TiZr3Se8 (space group P-3m1, no. 164)
functional: r2SCAN+D3(BJ)
density: 5.363 g/cm³
mean distance to the nearest neighbour: 2.624 Å
lattice constant a: 7.461 Å
lattice constant c: 6.123 Å
mean distance from Ti to its 6 nearest neighbours: 2.586 Å
mean distance from Zr to its 6 nearest neighbours: 2.680 Å

SnAg2SSe2 (space group Cmc2_1, no. 36)
functional: DFT-PBEsol
bulk modulus: 52 GPa

GaCuMn (11-20) (space group P-6m2, no. 187), 8.1 Å film
functional: HSEsol
calculated band gap: 0.00 eV

MgScRhZn (space group F-43m)
functional: MACE-MPA-0 (machine-learned potential)
bulk modulus: 84 GPa

Sr3Pd4Sn7 (space group P-1), Au substituting for Pd (5-fold site), 1 in 8
functional: DFT-HSE06
density of states within about 0.4 eV of the Fermi level: 0.373 states/eV per atom

NpOS (space group P4/nmm, no. 129), neutral O vacancy, 24-atom cell
functional: DFT-r2SCAN
remark: doubtful: the cell isn't fully relaxed
density of states within about 0.4 eV of the Fermi level: 0.483 states/eV per atom
spin polarisation near the Fermi level: 98.72 %
net spin moment of the cell: 26 μB
largest spin moment on one atom: 3.331 μB

Mg4IrRh3 (space group R-3m), Cd substituting for Mg (next to 3 Ir and 5 Rh), 1 in 16
functional: mBEEF
remark: doubtful: it includes the strain energy of another functional's geometry
substitution energy: 1.25 eV

RuZr5Sb3 (space group P6_3/mcm, no. 193), Sb-site Ge, 1 in 12
functional: DFT-PBEsol
substitution energy: -0.16 eV

Sn2Si3C4Ge (0 1 0) (space group Imm2, no. 44), 6.9 Å film
functional: DFT-HSE06
density of states within about 0.2 eV of the Fermi level: 0.132 states/eV per atom

W2Ti2Mo4Se15S (space group P1)
functional: TM
density of states within about 0.4 eV of the Fermi level: 0.362 states/eV per atom

CoRuSrO6 (space group P312, no. 149), neutral interstitial H, 27-atom cell
functional: DFT-HSE06
calculated widest gap near the Fermi level: 0.984 eV
calculated gap between filled and empty levels: 0.984 eV
net spin moment of the cell: 4 μB
largest spin moment on one atom: 1.290 μB

Al4Pt2Ti (10-11) (space group R-3m, no. 166), 10.9 Å film
functional: DFT-r2SCAN
calculated band gap: 0.00 eV

In2NAs (1 1 0) (space group Pmc2_1, no. 26), 13.5 Å film
functional: DFT-PBEsol
ionization potential: 5.00 eV

NbTa3C2N2 (11-20) (space group P-6m2, no. 187), 6.0 Å film
functional: N12
calculated band gap: 0.00 eV

InNb2Hf2 (space group I4/mmm, no. 139), In-site Ag, 1 in 5
functional: DFT-r2SCAN
density of states within about 0.4 eV of the Fermi level: 0.869 states/eV per atom

Y3Al3In2N8 (space group P2/m)
functional: DFT (LDA)
remark: doubtful: it includes the strain energy of another functional's geometry
formation energy: -1.16 eV per atom

Sn3Se2S4 (space group P-1)
functional: DFT (LDA)
hole mass (harmonic mean over directions): 0.880 m_e

Pd9Ta2Te (space group P4/mmm, no. 123), Ta-site vanadium, 1 in 4
functional: DFT-r2SCAN
density of states within about 0.4 eV of the Fermi level: 0.417 states/eV per atom
spin polarisation near the Fermi level: 20.88 %
net spin moment of the cell: 1.993 μB
largest spin moment on one atom: 1.903 μB

CuK3C4N4 (space group R3c, no. 161), C-site Si (2-fold site), 1 in 8
functional: r2SCAN+D3(BJ)
calculated widest gap near the Fermi level: 3.712 eV
calculated gap between filled and empty levels: 3.712 eV

Sn4IrLi (space group Fmmm, no. 69), Li-site Ag, 1 in 4
functional: DFT-HSE06
density of states within about 0.4 eV of the Fermi level: 0.189 states/eV per atom

MgScPt (space group Pnma), (001) surface, 12.4 Å film
functional: DFT-r2SCAN
work function: 3.39 eV

thallium cobalt trichloride (space group P6_3/mmc, no. 194), neutral Tl antisite on the Co site, 30-atom cell
functional: DFT-r2SCAN
mean outward shift of the defect site's first shell of neighbours: 0.147 Å
largest shift of a host atom: 0.240 Å

Zn3LaSi (1 0 0) (space group I4mm, no. 107), 4.2 Å film
functional: DFT-r2SCAN
mean distance to the nearest neighbour: 2.587 Å
distance between the film's outermost nuclei: 2.551 Å
shortest distance between two atoms: 2.443 Å

La5NS4 (space group I4/mmm), (110) surface, 8.6 Å film
functional: r2SCAN+rVV10
density of states within about 0.2 eV of the Fermi level: 0.343 states/eV per atom